Simulation summary

Q: What does PBEsol give for Cu3AgIn [Cm] (at 10 GPa) (remark: without LO-TO splitting)?
A: The maximum zone-center phonon frequency (no LO-TO splitting) is 232 cm^-1.

Task: estimate the HSE06 result for CuAl2AsS2 [I-4m2] (on the lattice of CuGa2AsS2).
Answer: nearest-neighbor distance averaged over all atoms 2.339 Å and average distance from the Al site to its 4 nearest neighbors 2.368 Å

Task: estimate the LDA result for CaV2O6 [C2/m] (uniaxial strain ε = +1% along [001]).
Answer: theoretical E_g 2.74 eV

Task: estimate the r2SCAN result for TaW3Mo4 [Pmm2].
Answer: electrical resistivity at 300 K 18.8 uOhm cm